Computed values

Within r2SCAN meta-GGA, H substituting for O (4-fold site) in NiCu3O6 (space group Cmmm) (1 in 18) (remark: doubtful) is found to have a substitution energy E$_{sub}$ of 1.4 eV.

A Sn-for-As substitution (next to 1 Ga and 3 In) in GaIn$_{5}$N$_{4}$As$_{2}$ (space group P1, #1) (1 of 4 replaced) was studied in DFT (PBEsol), where its substitution energy E$_{sub}$ equals 1.4 eV.

Ge substituting for In (site 2 of 3) in In3Ga4AlN8 (space group R3m) (1 in 9) was studied in r2SCAN meta-GGA, where its substitution energy E$_{sub}$ equals -0.2 eV.

A Ga-for-Pb substitution in lithium lead bromide (LiPbBr$_{3}$) (space group P2$_{1}$/m, #11) (1 of 6 replaced) was studied in PET-OMat-S (machine-learned potential), where its substitution energy E$_{sub}$ equals 1.4 eV.

Within DFT-LDA, a Bi-for-S substitution (site 4 of 4) in 6R-TaS$_{2}$ (1 of 16 replaced) (remark: doubtful: it includes the strain energy of another functional's geometry) is found to have a substitution energy E$_{sub}$ of 2.1 eV.

A Zr-for-Ti substitution in Ti-Mo-Ru compound Ti$_{2}$Mo$_{2}$Ru (space group I4/mmm, #139) (1 of 10 replaced) was studied in r2SCAN meta-GGA, where its substitution energy E$_{sub}$ equals 0.5 eV.

Within r²SCAN+D3(BJ), Se substituting for S (6-fold site) in Bi3TeS2 (space group P-3m1) (1 in 12) is found to have a substitution energy E$_{sub}$ of 0.2 eV.

Sc substituting for Nb in Nb3In (space group Pm-3n) (1 in 24) was studied in HSE06 hybrid DFT (remark: doubtful: it includes the strain energy of another functional's geometry), where its substitution energy E$_{sub}$ equals -0.5 eV.

Within r²SCAN+D3(BJ), an As-for-S substitution (site 1 of 4) in tin platinum sulfide (SnPtS$_{4}$) (space group P$\bar{3}$m1, #164) (1 of 24 replaced) is found to have a substitution energy E$_{sub}$ of 2.2 eV.

Within DFT (PBEsol), Hg substituting for Al (site 1 of 2) in GaAl3P4 (space group Pmm2) (1 in 12) (remark: doubtful) is found to have a substitution energy E$_{sub}$ of 2.3 eV.

Within DFT (PBEsol), a Hg-for-In substitution in In-Bi compound InBi (space group P$\bar{6}$m2, #187) (1 of 18 replaced) (remark: doubtful) is found to have a substitution energy E$_{sub}$ of 0.0 eV.

An In-for-Pd substitution (next to 2 Ga, 8 Pd and 2 Zr) in Zr-Pd-Ga compound ZrPd$_{6}$Ga (space group P4/mmm, #123) (1 of 24 replaced) was studied in HSE06 hybrid DFT (remark: doubtful: it includes the strain energy of another functional's geometry), where its substitution energy E$_{sub}$ equals 0.0 eV.

A Zn-for-Ga substitution (next to 1 As and 3 Sb) in Ga$_{2}$In$_{5}$As$_{3}$Sb$_{4}$ (space group Cm, #8) (1 of 6 replaced) was studied in r²SCAN+D3(BJ) (remark: doubtful: it includes the strain energy of another functional's geometry), where its substitution energy E$_{sub}$ equals 0.4 eV.

Tin on the antimony site in Cl6LiSbTl2 (space group C2/m, No. 12) (1 of 4 replaced) was studied in HSE06 hybrid DFT, where its substitution energy E$_{sub}$ equals -0.1 eV.

A Mn-for-Sn substitution in scandium tin oxide (ScSnO$_{2}$) (space group R$\bar{3}$m, #166) (1 of 7 replaced) was studied in r²SCAN+rVV10 (remark: doubtful), where its substitution energy E$_{sub}$ equals -1.0 eV.

Within r2SCAN meta-GGA, a B-for-N substitution in SnTi$_{4}$SiN$_{2}$ (space group P$\bar{6}$m2, #187) (1 of 8 replaced) is found to have a substitution energy E$_{sub}$ of 2.1 eV.